Simulation summary

Q: What does r2SCAN give for a Si(110) slab (space group #206) (Si-terminated, with 2 Si beneath)?
A: The work function is 4.75 eV.
As measured, Si (Fd-3m) has a work function of 4.7 eV (single crystal, (110) face, clean reconstructed surface).